Cu(iPr-amd) + O → Cu(CH3CH(CH3)NC(CH3)NC(CH3)CH3) + OH (gas-phase abstraction) (iPr-amd: N,N'-diisopropylacetamidinate) was studied in PBE0-D3(BJ)//ωB97X-D3(BJ) (remark: the same calculation in ωB97M-V missed its lab check on transition metals' reaction enthalpies), where its ΔH_rxn at 298 K equals -106.3 kJ/mol.
Within PBE0-D3(BJ)//ωB97X-D3(BJ), the reaction of MoO2(NH2)Cl with NH3 to form MoO2(NH2)2 and HCl in the gas phase (remark: the same calculation in ωB97M-V missed its lab check on transition metals' reaction enthalpies) is found to have a ΔH_rxn at 298 K of 62.1 kJ/mol.
the gas-phase ligand exchange Ru(Me-amd)2(CO)2 + BCl3 → Ru(Me-amd)Cl(CO)2 + BCl2N(C(CH3)(NCH3))(CH3) (Me-amd: N,N'-dimethylacetamidinate) was studied in PBE0-D3(BJ)//ωB97X-D3(BJ) (ωB97X-V for some structures) (remark: not checked against measurements), where its ΔH_rxn at 298 K equals -34.8 kJ/mol.
the gas-phase protolysis TaH3Cp2 + N2H4 → TaH3(NH2NH)Cp + CpH was studied in PBE0-D3(BJ)//ωB97X-D3(BJ) (remark: the same calculation in ωB97M-V missed its lab check on transition metals' reaction enthalpies), where its ΔH_rxn at 298 K equals 96.3 kJ/mol.
Within r2SCAN-D4//ωB97X-D3(BJ), the gas-phase protolysis SiH2ClCH3 + H2 → SiH3Cl + CH4 is found to have a ΔH_rxn at 298 K of -2.9 kJ/mol.
Within r2SCAN-D4//ωB97X-D3(BJ), the gas-phase abstraction by OH from Co(acetylacetonate)2, giving Co(CH3C(O)CHC(CH2)O)(acetylacetonate) + H2O (acac: acetylacetonate) (remark: the same calculation in ωB97M-V missed its lab check on transition metals' reaction enthalpies) is found to have a ΔH_rxn at 298 K of -111.3 kJ/mol.
the gas-phase protolysis Nb(CH3)3Cl2 + CH3OH → Nb(CH3O)(CH3)3Cl + HCl was studied in ωB97M-V//ωB97X-D3(BJ) (remark: this method missed its lab check on transition metals' reaction enthalpies), where its ΔH_rxn at 298 K equals -13.8 kJ/mol, its ΔG_rxn (100 °C, 1 bar) equals -10.9 kJ/mol, its ΔG_rxn (200 °C, 1 bar) equals -10.0 kJ/mol, its ΔG_rxn (300 °C, 1 bar) equals -9.1 kJ/mol and its ΔG_rxn (400 °C, 1 bar) equals -8.3 kJ/mol.
the gas-phase ligand exchange via proton transfer HfI4 + CH3C(O)OH → Hf(CH3C(O)O)I3 + HI was studied in PBE0-D3(BJ)//ωB97X-D3(BJ) (remark: the same calculation in ωB97M-V missed its lab check on transition metals' reaction enthalpies), where its ΔH_rxn at 298 K equals -17.1 kJ/mol.
Within PBE0-D3(BJ)//ωB97X-D3(BJ), the gas-phase protolysis Si(CH3)4 + N2H4 → Si(CH3)3(NHNH2) + CH4 is found to have a ΔH_rxn at 298 K of -56.6 kJ/mol.